Calculated properties

crystal & symmetry & theory & bulk modulus [GPa] \\
\hline
CoMoO3(SeO3)·H2O & P-1 & r²SCAN+U & 60 \\
KO2 (potassium superoxide) & P21/c & r2SCAN meta-GGA & 27 \\
C12H14Cl2 & P21/c & r²SCAN+rVV10 & 13 \\
AgPd3S4 & P42/m & r2SCAN meta-GGA & 101 \\
VRh5Al4 & P4/mmm & r2SCAN meta-GGA & 213 \\
MgGa2 & P63/mmc & r2SCAN meta-GGA & 61 \\
VAu & C2/m & r2SCAN meta-GGA & 134 \\
ScHf2ZnN & P4/mmm & r2SCAN meta-GGA & 147 \\
Na3Ni(CO3)(PO4) (sodium nickel carbonophosphate) & P21/m & r²SCAN+U & 75 \\
LaCo2In5 & Immm & r2SCAN meta-GGA & 69 \\
alpha-SrCN2 & Pnma & r2SCAN meta-GGA & 57 \\
ZnGeSe2 & P3m1 & r²SCAN+rVV10 & 52 \\